{"formula": "Sc-Pd-Pt-Zn compound Sc2PdPt3Zn3", "sg": "Cm", "xc": "r2SCAN meta-GGA", "formation energy from the elements [eV atom⁻¹]": -0.88}
{"formula": "magnesium indium chloride MgInCl3", "sg": "Pm-3m", "case": "neutral antisite Mg on the In sublattice, 40-atom cell, from the pure elements", "xc": "DFT (PBEsol)", "remark": "doubtful: the cell's symmetry or starting geometry may have kept it from a lower structure", "defect formation energy [eV]": 0.70}
{"formula": "Ti-Cu-Al compound TiCu3Al2", "sg": "P6_3/mmc", "case": "neutral antisite Al on the Cu sublattice (11-fold site), 48-atom cell", "xc": "r2SCAN meta-GGA", "mean outward NN displacement Δr around the defect [angstrom]": 0.044, "largest displacement magnitude among host-lattice atoms [angstrom]": 0.281}
{"formula": "ruthenium aluminum germanide Ru4Al3Ge3", "sg": "Cmmm", "xc": "SCAN", "calculated band gap [eV]": 0.00}
{"formula": "cadmium oxide", "sg": "P6_3/m", "case": "(0001)-oriented surface, 5.6 Å film", "experimental value": "CdO (Fm-3m): smallest direct gap = 2.22 eV (polycrystal, optical, degenerate n-type, annealed at 800 C, Burstein shifted, photocurrent spectroscopy)", "xc": "HSE06 hybrid DFT", "calculated lowest direct bandgap [eV]": 2.560}
{"formula": "Fe-Ni-Cu compound Fe2Ni3Cu", "sg": "P4/mmm", "case": "(1 1 0)-oriented surface, 10.5 Å film", "xc": "r2SCAN meta-GGA", "total magnetic moment per atom [Bohr magnetons per atom]": 1.28}
{"formula": "NaK2BP2", "sg": "C2/m", "xc": "MACE-MPA-0 (machine-learned potential)", "formation energy from the elements [eV atom⁻¹]": -0.42}
{"formula": "H4MnO2Br2", "sg": "C2/m", "xc": "HSE06 hybrid DFT", "remark": "not the ground state", "calculated width of the largest electronic gap close to E_F [eV]": 4.444, "calculated highest occupied to lowest unoccupied eigenvalue gap [eV]": 4.444, "largest local magnetic moment (spin contribution) [Bohr magnetons]": 4.397}
{"formula": "tantalum iron telluride TaFeTe2", "sg": "P3m1", "case": "free-standing 2D crystal, 3 layers", "xc": "HSE06+D3(BJ)", "remark": "doubtful: the cells may be in different spin or electronic states, so their differences needn't come from the stated change", "total magnetic moment per atom [Bohr magnetons per atom]": 0.26}
{"formula": "Al2Ga2Pt3IrZr4", "sg": "Imm2", "xc": "PET-OMAD-S (machine-learned potential)", "elastic-constant Debye temperature T_D [K]": 255.7}
{"formula": "Sc5Se4", "sg": "I4/m", "xc": "DFT-LDA", "N(E) within ~0.4 eV of E_F [states/eV per atom]": 0.847}
{"formula": "zinc bromide", "sg": "I-42d", "case": "(1 1 0)-oriented surface, 6.1 Å film", "xc": "r2SCAN meta-GGA", "E_surf [J m-2]": 0.23}
{"formula": "double perovskite strontium aluminum tantalate", "sg": "Fm-3m", "case": "In-for-Al substitution, 1 in 4", "xc": "BEEF-vdW", "remark": "doubtful: it includes the strain energy of another functional's geometry", "ΔE_sub [eV]": 4.85}
{"formula": "Fe-Co-Al compound Fe3CoAl4", "sg": "P4/mmm", "xc": "PBEsol+DMFT", "long-time d-shell moment in the paramagnet (maximum over sites) [Bohr magnetons]": 0.605, "largest unscreened (instantaneous) d-shell local moment [Bohr magnetons]": 1.727}
{"formula": "Nb-W compound Nb4W3", "sg": "Cm", "case": "(0 1 0)-oriented surface, 6.4 Å film", "xc": "r2SCAN meta-GGA", "average nearest-neighbor distance [angstrom]": 2.593, "geometric slab thickness excluding atomic radii [angstrom]": 4.893, "shortest interatomic distance [angstrom]": 2.452}
{"formula": "Zr-Co-Cu compound Zr3Co2Cu3", "sg": "P31m", "case": "neutral Zr monovacancy, 24-atom cell", "xc": "HISS", "N(E) within ~0.4 eV of E_F [states/eV per atom]": 0.523}
{"formula": "ordered Mg0.5Hg0.25Zn0.25S", "sg": "P3m1", "case": "neutral F in an interstitial position, 32-atom cell", "xc": "PBEsol+D3", "remark": "doubtful", "net magnetic moment of the simulation cell (spin only) [Bohr magnetons]": 0.000, "largest local magnetic moment (spin contribution) [Bohr magnetons]": 0.000}
{"formula": "Sc-Ru-Ga compound ScRuGa5", "sg": "P4/mmm", "case": "neutral O in an interstitial position, 28-atom cell, from the pure elements", "xc": "DFT (PBEsol)", "defect formation energy [eV]": -2.27}
{"formula": "SnZrS2Te2", "sg": "Pm", "case": "free-standing 2D crystal, 5 layers", "xc": "r2SCAN meta-GGA", "remark": "doubtful", "electron work function [eV]": 5.61}
{"formula": "potassium sodium thorium oxide K2Na2ThO4", "sg": "C2/m", "case": "(0 0 1)-oriented surface, 21.3 Å film", "xc": "rMS-RPBEl", "calculated band gap [eV]": 1.61}
{"formula": "ordered Y2Hf0.5Zr0.5O5", "sg": "P-1", "case": "N-for-O substitution (site 4 of 5), 1 in 20", "xc": "r2SCAN+D3(BJ)-ATM", "net magnetic moment of the simulation cell (spin only) [Bohr magnetons]": 1, "largest local magnetic moment (spin contribution) [Bohr magnetons]": 0.715}
{"formula": "In3AsS3", "sg": "Cm", "case": "(0 1 0)-oriented surface, 10.1 Å film", "xc": "HSE03", "E_vac − E_CBM [eV]": 4.34}
{"formula": "copper germanate", "sg": "P2_1/c", "case": "(0 1 0)-oriented surface, 6.8 Å film", "xc": "DFT (PBEsol)", "E_vac − E_CBM [eV]": 6.28}
{"formula": "ScZrIn", "sg": "P63/mmc", "xc": "PET-OMat-S (machine-learned potential)", "elastic stiffness constant C44 [GPa]": 40.70, "Voigt-Reuss-Hill Poisson ratio ν_VRH": 0.290, "longitudinal sound velocity v_l (polycrystalline) [km s⁻¹]": 4.478, "polycrystalline transverse sound velocity [km s⁻¹]": 2.435, "elastic-constant Debye temperature T_D [K]": 285.7}
{"formula": "Ba2H3Br", "sg": "P-3m1", "xc": "r2SCAN+SOC", "calculated width of the largest electronic gap close to E_F [eV]": 2.653, "calculated highest occupied to lowest unoccupied eigenvalue gap [eV]": 2.653}
{"formula": "Sr2Au6Ge3", "sg": "P31m", "case": "neutral Au vacancy (3-fold site), 33-atom cell, from the pure elements", "xc": "r2SCAN meta-GGA", "remark": "doubtful: a label or description may not fit the structure that was computed", "defect formation energy [eV]": 1.23}
{"formula": "palladium copper phosphide Pd7CuP2", "sg": "Fmmm", "xc": "r2SCAN meta-GGA", "cell length a [angstrom]": 5.545, "b-axis length [angstrom]": 5.547, "lattice parameter c [angstrom]": 19.21}
{"formula": "Ca3Pd2Ag", "sg": "P4/mmm", "case": "(110) surface, 7.5 Å film", "xc": "HSE06 hybrid DFT", "calculated band gap [eV]": 0.00}
{"formula": "Rh-Pt-Al compound RhPt3Al4", "sg": "R3", "case": "Pb-for-Al substitution (next to 6 Al, 5 Pt and 2 Rh), 1 in 16", "xc": "r2SCAN+SOC", "N(E) within ~0.4 eV of E_F [states/eV per atom]": 0.374}
{"formula": "cesium sodium hydride CsNa2H3", "sg": "Immm", "case": "neutral H monovacancy (4-fold site), 30-atom cell, from the pure elements", "xc": "PET-OMat-S (machine-learned potential)", "defect formation energy [eV]": 0.90}
{"formula": "sillimanite (Al2SiO5)", "case": "Mn-for-Al substitution (6-fold site), 1 in 8", "xc": "TASK", "net magnetic moment of the simulation cell (spin only) [Bohr magnetons]": 3.997, "largest local magnetic moment (spin contribution) [Bohr magnetons]": 3.857}
{"formula": "calcium lanthanum sulfide CaLa5S8", "sg": "I-4", "case": "Gd-for-La substitution (site 1 of 2), 1 in 10", "xc": "DFT (PBEsol)", "ΔE_sub [eV]": 0.18}